Computed values

Crystal; Symmetry; Case; Method; Remark; Result
Sc₃Te₂S₂; C2/m; -; r²SCAN; -; "mass density 4.52 g/cc; energy above the convex hull of competing phases 51 meV/atom; E_coh 5.01 eV per atom; electronic density of states at the Fermi level N(E_F) 0.30 per eV per atom"
ordered PbZr₀.₇₅Ti₀.₂₅O₃; Pm; -; r²SCAN; -; calculated energy band gap 3.27 eV
AgZnInSe₃; I4̄2d; -; r2SCAN+rVV10; -; "mass density 5.65 g/cc; energy above the convex hull of competing phases 15 meV/atom; E_coh 3.19 eV per atom"
ZrSn₂; Fddd; -; vdW-DF-cx; -; cell volume per atom 22.3 Å3/atom
Ru₃IrO₈; Immm; -; r2SCAN, for the best-conducting or the mean polarisation; above a zero of ε1 at 0.43 eV that is too damped to count; energy of the lowest-lying plasmon mode for the most conducting or the mean polarization 10.52 eV
Hf₂CN; P4/mmm; -; r2SCAN, with independent particles; -; "imaginary part of the film's refractive index at 365 nm 1.07; thin-film refractive index (n) at λ = 365 nm 2.49"
Zr3SnO8; P1; -; G0W0 with spin-orbit coupling; -; calculated energy band gap 5.50 eV
Ca₂InOsO₆; P2₁/c; -; r²SCAN; -; "modulus of rigidity (G) 75 GPa; E 196 GPa"
Mn₅Ga; Cmmm; (131) face; r²SCAN; -; work function 4.39 eV
MoCr3; Cmcm; (021) surface, no spin; DFT-LDA; -; surface energy γ 3.77 J/m2
NbCrSi; P-62m; (20-21) surface, no spin; GGA-PBEsol; -; work function 4.36 eV
Ba₃Co₂O₉; R3̄c; -; r²SCAN; -; magnetization M 0.00 μB/atom
K₃Au₇; Cmmm; -; Ziman's formula (on r2SCAN's electron-phonon coupling, with PBEsol's spin-orbit correction); -; (1/ρ)(dρ/dT) of the phonon-limited resistivity at room temperature in r2SCAN with any SOC correction 0.338 % per K
K₂Zn₃SiAs₄; C222; (131) face; r²SCAN; may be polar; surface energy γ 0.37 J/m2
HfNiBi; F4̄3m; -; r2SCAN+rVV10; -; "modulus of rigidity (G) 42 GPa; E 113 GPa"
Fe₃Ge; Pm3̄m; -; r2SCAN+rVV10; -; E_f -0.09 eV per atom